First-principles data

| compound | space group | case | functional | remark | result | experimental value |
|---|---|---|---|---|---|---|
| Tl2CO3 | C2/m | (201) surface, ending in Tl over O | r2SCAN+rVV10 | - | surface energy 0.2 J/m² | - |
| B19 VPt | - | (001) slab, Pt-terminated, with V beneath | r2SCAN | - | moment within spheres of topmost atoms (V) 1.75 μB | - |
| AgZn₂AlTe₄ | I4̄2m, #121 | (001) slab, terminated by half a layer of Zn, with 2 Te beneath | r2SCAN+rVV10 | - | tensile surface stress averaged over directions 0.1 N/m | - |
| LiTa₃O₈ | C2/c, #15 | diffusion of interstitial lithium, ion charge: 1, path: the easiest that leads in all three directions | r2SCAN on a learned potential's paths | - | migration barrier in all three directions 1.13 eV | - |
| MoSeS | P-3m1 | Re on Mo's site | r2SCAN+rVV10 with HSE06 band edges | - | emission width at 300 K (hole capture at charge 0) 0.19 eV | - |
| Sr₃CuPtO₆ | C2/c, #15 | - | r2SCAN | - | energy above hull 0.0 meV/atom; cohesive energy 5.00 eV/atom; density 6.74 g/cm³; formation energy with spin-orbit coupling -2.102 eV/atom | - |
| Ba2NdSbO6 | R-3 | V on Sb's site | r2SCAN with HSE06 band edges | further charges may be stable | unpaired electrons (charge +2) 0.00; unpaired electrons (charge 0) 0.00; unpaired electrons (charge -1) 1; unpaired electrons (charge -2) 2; unpaired electrons (charge -4) 2 | - |
| Pt7Zn12 | Pbam | (100) surface, ending in half a plane of Zn over Zn, Zn, 3 Zn, 2 Pt, 3 Pt, 2 Pt, 3 Zn, Zn, Zn and 2 Zn | r2SCAN | - | tensile surface stress averaged over directions 2.7 N/m | - |
| Si-III | - | (100) slab, Si-terminated, with Si beneath | r2SCAN | - | surface energy 1.3 J/m² | Si (diamond, Fd-3m): surface energy = 1.36 J/m² (single crystal, (100) face) |
| BaCaMgSbP | Cmc21 | Li on Ca's site | r2SCAN+rVV10 with HSE06 band edges | further charges may be stable | transition level above valence band (0/-1) 0.09 eV; transition level below conduction band (0/-1) 1.21 eV | - |
| Y₂Ni₂Sn | Immm, #71 | (101) slab, Sn-terminated, with Y beneath | r2SCAN | - | work function 4.3 eV | - |
| (Ga₀.₉₇₉Lu₀.₀₂₁)₂O₃ | C2/m, #12 | chemically disordered alloy | HSE06 | - | calculated band gap 4.2 eV | - |